gamma-Ti3O5 in C2/c, monoclinic, (310) face | DFT-r2SCAN | surface energy γ 1.21 J m⁻²
orthorhombic ZnGeN2 in Pna21 | DFT-r2SCAN | shear modulus G 104 GPa | modulus of elasticity 262 GPa
Bi1 Si1 Te3 in P-31m, trigonal | r2SCAN+rVV10 | shear modulus G 13 GPa | modulus of elasticity 32 GPa
Fe1 Li1 O4 Si1 in Pc, monoclinic | r2SCAN+U | bulk elastic modulus 64 GPa
Mg1 O3 Si1 in P-1, triclinic | G₀W₀@r2SCAN, before the exciton | calculated Eg (G0W0, no excitonic correction) 7.84 eV
Cs1 H3 Li2 O3 in Cmcm, orthorhombic | DFT-r2SCAN | formation energy from the elements -1.58 eV per atom
yttrium ruthenium boride YRuB2 in Pnma, orthorhombic, compare: mixture | BEEF-vdW | DFT formation energy E_form (BEEF-vdW) -0.602 eV per atom | Bayesian error estimate for the energy of formation (BEEF-vdW) 0.058 eV per atom | ensemble uncertainty of the reaction energy for formation from the competing phases 54 meV atom⁻¹ | fraction of the ensemble in which it is lower in energy than the mixture of competing phases 63 %
B2 Cr5 Si1 in I4/mcm, tetragonal | DFT-r2SCAN | cell volume per atom 10.4 Å³/atom
ZrRuZn4 in F-43m, (100) surface | DFT-r2SCAN | surface energy γ 1.93 J m⁻²
chalcopyrite ZnSiP2 in I-42d, tetragonal, (101) face | r2SCAN+rVV10 | surface energy γ 1.21 J m⁻²
lithium nickel rhodium oxide Li2Ni3RhO8 in C2/m, monoclinic | r2SCAN+U | highest magnetic moment on any atom 1.54 Bohr magnetons | magnetization 0.00 T
LaCuNb2O7 in I-4m2 | DFT-r2SCAN | ρ_calc 5.74 g/cm³ | E_compound − E_competing phases 96 meV atom⁻¹ | cohesive energy per atom 6.45 eV per atom